r2SCAN run on CuAl6Si2 in #189 finished: colour CIELAB (L*) = 88, colour CIELAB (a*) = 1, colour CIELAB (b*) = -4, colour CIELAB (C*) = 4
r2SCAN run on TaNb5Ru4 in C2/m finished: colour CIELAB (L*) = 83, colour CIELAB (a*) = -1, colour CIELAB (b*) = 1, colour CIELAB (C*) = 1
r2SCAN+rVV10 run on KGe2Cl6 in #12 finished: colour CIELAB (L*) = 66, colour CIELAB (a*) = -7, colour CIELAB (b*) = 27, colour CIELAB (C*) = 27
r2SCAN run on Ca3InO in #221 finished: colour CIELAB (L*) = 59, colour CIELAB (a*) = 6, colour CIELAB (b*) = -16, colour CIELAB (C*) = 17
r2SCAN run on Zr5Co2Ir in #140 finished: colour CIELAB (L*) = 80, colour CIELAB (a*) = 1, colour CIELAB (b*) = 3, colour CIELAB (C*) = 3
r2SCAN run on TiRh in #63 finished: colour CIELAB (L*) = 76, colour CIELAB (a*) = 4, colour CIELAB (b*) = -2, colour CIELAB (C*) = 5
r2SCAN run on La2MgZn3In4 in #115 finished: colour CIELAB (L*) = 79, colour CIELAB (a*) = 1, colour CIELAB (b*) = -1, colour CIELAB (C*) = 2
r2SCAN run on Rh2CuGa in #225 finished: colour CIELAB (L*) = 78, colour CIELAB (a*) = 0.00, colour CIELAB (b*) = 1, colour CIELAB (C*) = 1
r2SCAN run on Eu3Ga2P4 in #15 finished: colour CIELAB (L*) = 64, colour CIELAB (a*) = -1, colour CIELAB (b*) = -5, colour CIELAB (C*) = 5
r2SCAN run on PrZn in #221 finished: colour CIELAB (L*) = 79, colour CIELAB (a*) = -1, colour CIELAB (b*) = 1, colour CIELAB (C*) = 1
r2SCAN+rVV10 run on Sn6AsTe3Se2 in #12 finished: colour CIELAB (L*) = 88, colour CIELAB (a*) = 1, colour CIELAB (b*) = 2, colour CIELAB (C*) = 2
r2SCAN run on AgAu5 in Cmmm finished: colour CIELAB (L*) = 86, colour CIELAB (a*) = 15, colour CIELAB (b*) = 27, colour CIELAB (C*) = 31
r2SCAN run on Hf3IrCu2Al3 in #189 finished: colour CIELAB (L*) = 76, colour CIELAB (a*) = -1, colour CIELAB (b*) = 6, colour CIELAB (C*) = 6
r2SCAN run on Ba2Pd7Al12 in #174 finished: colour CIELAB (L*) = 77, colour CIELAB (a*) = 4, colour CIELAB (b*) = 4, colour CIELAB (C*) = 6
r2SCAN run on Ba2Ir2As2N in #2 finished: colour CIELAB (L*) = 67, colour CIELAB (a*) = 1, colour CIELAB (b*) = 1, colour CIELAB (C*) = 1
r2SCAN run on Ba2PtAu3 in Pmm2 finished: colour CIELAB (L*) = 68, colour CIELAB (a*) = 1, colour CIELAB (b*) = -2, colour CIELAB (C*) = 2